First-principles data

Task: estimate the PBEsol ΔSCF on r2SCAN+rVV10 geometries result for a Si atom (in a molecule with no bond to the surface; bonded to 3 O and C) of intact adsorbed (3-aminopropyl)triethoxysilane on α-cristobalite SiO2(101) with 4.9 Q³ silanols/nm² (adsorption density 0.61 nm⁻²) (remark: not checked against measurements).
Answer: core-level Si 2p3/2 binding-energy shift (relative to Si bonded to 3 O and C in gaseous APTES) 0.34 eV